Simulation summary

β-Ga2O3 (C2/m), Be on Ga's site next to Cl on O's site, charge +1, spin 1/2, on the Ga site with 4 O at a mean 1.84 Å and the O site with 3 Ga at a mean 1.91 Å, about C1 symmetry, nucleus: Be with 3 O at 1.57 to 1.68 Å and 1 Cl at 2.15 Å, part of the defect, 1.68 Å from the atom with the most spin | DD-PBE0 on HSE06 geometries | isotropic part of the beryllium-9 hyperfine coupling tensor: 2.99 MHz | axial component b of the beryllium-9 hyperfine tensor (A∥ = A_iso + 2b): -1.14 MHz | ⁹Be quadrupole coupling constant: 1.44 MHz | Voronoi spin population of the atom: -0.008 electrons
reaction Hf(N(CH3)2)3(Cp)* + H* → Hf(N(CH3)2)2(Cp)* + HN(CH3)2* on Hf/N-terminated HfN(100) | optB88-vdW//rev-vdW-DF2 (remark: the same calculation in rev-vdW-DF2 missed its lab check; a lower path, on which other bonds change too, may exist; only an estimate, as no saddle converged) | ΔE‡ from the separately adsorbed reactants: 2.92 eV
zinc-blende SiGe (F-43m), Au on Si's site, an ordered alloy, charge +1, spin 1, about C1 symmetry, nucleus: Ge with 3 Si at 2.38 to 2.41 Å and 1 Au at 2.49 Å, 2.49 Å from the atom with the most spin | r2SCAN on HSE06 geometries (remark: the ground state is unsure) | Voronoi spin population of the atom: 0.210 electrons
cubic SrTiO3 (Pm-3m) with Ce on 6.25% of the Sr sites (1.0×10²¹ cm⁻³), periodic array of neutral dopants, at the undoped r2SCAN lattice, no spin-orbit coupling | r²SCAN (remark: not checked against measurements; forms that distort the whole host were lower) | fraction of the conduction band edge state on cerium: 0.3 % | conduction band edge spin splitting (minority minus majority): 0.000 eV
wurtzite AlN, nickel substitutional on aluminum (NiAl), charge state -2, 1 unpaired electron, free-carrier scattering neglected, defect concentration 1×10²⁰ cm⁻³, directionally averaged | HSE06 (partly with r2SCAN force constants) + T-matrix and Boltzmann transport (remark: the same calculation in r2SCAN missed its lab check on dopants that give free carriers; the defect's scattering is probably a little low; leaves out scattering by the defect's spin or reorientation; rough, as an atom is too loosely held to be harmonic) | decrease in the lattice contribution to the thermal conductivity at 300 K: 61 % | additional thermal resistivity at 300 K: 4.7 m K/kW
amorphous InGaO_x (In/Ga = 2/1), In atom (bonded to 5 O; 3.51 Å from the defect) at an O vacancy holding one H (charge -1; as H on metal; the missing O was bonded to 2 In and 1 Ga; nearest metals Ga at 1.8 Å, In at 2.0 Å, In at 2.4 Å, In at 3.4 Å and In at 3.5 Å) | LAK on r2SCAN geometries (remark: such values missed their lab check, which had only other elements; a learned potential made the glass; it may ionize in a larger cell; metals trap two of the electrons, and in HSE06 such forms are almost never as stable as charge +1; includes a lasting rearrangement of the glass) | ¹¹⁵In NMR quadrupolar coupling parameter C_Q: 291 MHz
gas-phase reaction of Sc(N(CH3)2)3 with NH2 to form Sc(CH3NCH2)(N(CH3)2)2 and NH3 | ωB97M-V//ωB97X-D3(BJ) (remark: this method missed its lab check on activation energies; the saddle lies below the separated products) | activation enthalpy at 298 K relative to the separated reactants on the doublet surface: -123.8 kJ mol⁻¹
hydroxylated wurtzite ZnO(0001), with 5.6 bridging OH per nm², surface O atom (bonded to 2 Zn, and to Zn of the adsorbate; 0.2 Å above the adsorbate-free surface's top heavy atom) beside the adsorbed product of the step O-ZnMe* + H2O → O-Zn(OH)* + CH4 (earlier: ZnMe2 binds at O-H and loses Me as CH4), coverage 0.92 per nm² | r2SCAN ΔSCF on r2SCAN+rVV10 geometries (remark: its lab check passed, but had no case like this; the slab has an unscreened polarization field; the slab's own field lowers the top's lines by roughly 0.2 eV against the substrate's; the product may have lower forms) | O 1s binding energy (referenced to the vacuum level of the adsorbate-free surface, calibrated to one measured line): 532.55 eV | EB(O 1s) − EB(substrate O 1s): -0.73 eV | initial-state term of ΔEB(O 1s) relative to the substrate line: -0.63 eV
α-cristobalite SiO2(101) with 2.4 OSiMe3 and 2.4 OH per nm², C atom (in a molecule with no bond to the surface; bonded to 3 H and S) of intact adsorbed MeSO3H, coverage 0.61 per nm² | r2SCAN+rVV10 (remark: one of several forms of this termination) | bond length d(C-H): 1.09 Å | bond length d(C-S): 1.76 Å | vertical offset Δz from the highest non-H atom of the pre-adsorption surface: 0.1 Å
reaction SiF* → F* + Si* on Si-terminated tetragonal WSi2(112) precovered with 4.8 Cl per nm², slab area 1.24 × 10⁻¹⁴ cm² per cell | harmonic transition-state theory on r2SCAN+rVV10//rev-vdW-DF2 (remark: the same calculation in rev-vdW-DF2 missed its lab check on clean surfaces' barriers; the surface itself rearranges; the layer rearranges into a higher form than its reference, and a lower one may exist) | log10 kb (s⁻¹ per site, unit coverages) at 300 °C: -0.7
uncovered (110) face of molybdenum, C atom (bonded to H, O and 2 C; one of 4 alike) of intact adsorbed Ti(OiPr)4, surface coverage 0.65 nm⁻² | r2SCAN on r2SCAN+rVV10 geometries | Bader charge on C in the ground state: 0.55 e | Bader charge of C with the core hole (hole charge included): -0.58 e | gain in QTAIM electron population of the adsorbate due to the core hole (exaggerates the charge transfer): 0.58 | spread of the C 1s initial-state shifts across like atoms (highest minus lowest): 0.22 eV
the reaction Ru(cod)(CO)3* → Ru(cyclo[CCH2CH2CHCHCH2CH2CH])(CO)3* + H* on Ru(0001) precovered with 7.5 O per nm², 1.59 nm² cell, cod: 1,5-cyclooctadiene | rev-vdW-DF2 (remark: this method missed its lab check on clean surfaces' barriers) | transition-state level on the energy profile, with the gas-phase reactant as zero: -2.29 eV | ETS(covered) − ETS(clean), both relative to the gas phase: 1.46 eV
β-SiC, silver substitutional on silicon (AgSi), total magnetic moment 2 μB for q = -1 and 1 μB for q = -2 | HSE (remark: the spin is unsure; such values missed their lab check) | Franck–Condon shift dFC in charge state -1, from the geometry of charge state -2: 0.26 eV | Huang–Rhys S of the final charge state -1 after a vertical transition at the geometry of charge state -2: 4.0 | effective vibrational energy ħΩ of the charge -1 state along the -1/-2 configuration coordinate: 53 meV | Franck–Condon shift dFC in charge state -2, from the geometry of charge state -1: 0.26 eV | Huang–Rhys S of the final charge state -2 after a vertical transition at the geometry of charge state -1: 3.9 | effective vibrational energy ħΩ of the charge -2 state along the -1/-2 configuration coordinate: 56 meV
amorphous Al2O3 on amorphous SiO2, Si atom (bonded to 4 O at 1.60 to 1.64 Å; 3.1 Å from the defect's centre; 4.9 Å into the amorphous SiO2 from the interface) at an O vacancy (charge +2; 3.1 Å into the amorphous SiO2 from the interface) in a stack | HSE06 ΔSCF (remark: atoms' shifts narrowly missed their lab check; one small model of the interface; atoms move off their sites; the frozen core made Si's shifts 12% too large in test molecules; not converged with the cell's size) | ΔEB(Si 2p) relative to the same atom in the defect-free system: 1.12 eV
amorphous In2O3, In atom (bonded to 5 O; 3.94 Å from the defect) at interstitial H (charge +1; as a hydroxyl; nearest metals In at 2.6 Å, In at 2.7 Å, In at 2.8 Å, In at 2.9 Å and In at 2.9 Å) | LAK on r2SCAN geometries (remark: such values missed their lab check, which had only other elements; a learned potential made the glass) | ¹¹⁵In NMR quadrupolar coupling parameter C_Q: 151 MHz
gaseous SnMe3(dmp), name: (3-dimethylaminopropyl)trimethyltin | binary-encounter-Bethe (BEB) theory on G0W0 levels//ωB97X-D3(BJ) (remark: not checked against measurements) | E(σ_max) for electron-impact ionization: 69 eV
reaction Ti(CH3)Cl3(g) + 2 SiH3Cl(g) → TiSi2(s) + CH4(g) + 5 HCl(g) | RPBE//rev-vdW-DF2 (remark: this method missed its lab check, putting depositions too far uphill) | electronic energy change of the reaction, ΔE: 2.62 eV | ΔG at 200 °C with each gas at 1 bar: 1.12 eV | ΔG at 300 °C with each gas at 1 bar: 0.80 eV | ΔG at 400 °C with each gas at 1 bar: 0.49 eV
reaction Ni(acac)2* → Ni(CH3C(O)CC(CH3)O)(acac)* + H* on Al/Ni-terminated NiAl(110) precovered with 1.2 acac per nm², 1.64 nm² cell, acac: acetylacetonate | rev-vdW-DF2 (remark: this method missed its lab check on clean surfaces' barriers; the barrier may be far too high, as the path may not begin at the reactant's lowest pose) | forward activation barrier from the adsorbed reactant: 2.10 eV
a single Sn adatom on monolayer 1T-PtS2 | rev-vdW-DF2 (remark: the same calculation in r2SCAN+rVV10 missed its lab check on barriers) | adatom migration barrier for hopping in the most favourable direction: 0.084 eV
a-In–Ga–Zn–O with cation ratio In:Ga:Zn = 1:3:6, Zn atom (bonded to 4 O; 3.86 Å from the defect) at an O vacancy with one H 3.6 Å away (charge -1; as H on metal; the missing O was bonded to 4 Zn; the metals nearest to the vacant site are Zn at 1.6 Å, In at 1.6 Å, Zn at 1.9 Å, Zn at 3.3 Å and Zn at 3.5 Å) | HSE06 on r2SCAN geometries (remark: such values missed their lab check; a learned potential made the glass; metals trap two of the electrons, and in HSE06 such forms are almost never as stable as charge +1) | C_Q(⁶⁷Zn): 27.1 MHz
cubic AlSb (F-43m, #216), Al recoil, PKA bonded to 4 Sb, 144-atom supercell, T = 0 K, recoil about 3° off [111] and 3° from the direction to a bonded neighbor, impact parameter 0.1 Å with the Sb atom 2.7 Å ahead, single trajectory at a PKA energy of 13.1 eV | r2SCAN molecular dynamics | E_pot(t = 36.08 fs) − E_pot(perfect crystal): 1.63 eV | E_pot(t = 54.74 fs) − E_pot(perfect crystal): 3.62 eV | E_pot(t = 82.19 fs) − E_pot(perfect crystal): 6.73 eV | E_pot(t = 120.87 fs) − E_pot(perfect crystal): 10.13 eV | E_pot(t = 184.18 fs) − E_pot(perfect crystal): 9.54 eV | E_pot(t = 271.84 fs) − E_pot(perfect crystal): 8.80 eV
SiH2Cl2* scission to SiHCl2* + H* on Si-terminated IrSi (011) (axis convention b < a < c) precovered by 19.1 Ir nm⁻², slab area 1.57 × 10⁻¹⁴ cm² per cell | optB88-vdW//rev-vdW-DF2 (remark: the same calculation in rev-vdW-DF2 missed its lab check on clean surfaces' barriers; the saddle is mainly another motion than the bond's breaking) | transition-state level on the energy profile, with the gas-phase reactant as zero: -0.67 eV
Zn2SnO4 (P4122), Mg on Sn's site | HSE | nearest-neighbor Mg-O distance (charge state -2): 2.04 Å | off-center displacement of Mg (charge state -2): 0.02 Å
Si vacancy with added H near the interface of Si4O5N2 on Si(001), z = 1.0 Å into Si, with z = 0 at interface 1 | r²SCAN (remark: one site in one model; its rebonding leaves an atom further out short of a bond; the passivant doesn't stay bonded at the defect; not checked against measurements) | energy gain on capture of a free H atom (positive if bound) without change of the charge state +2: 2.10 eV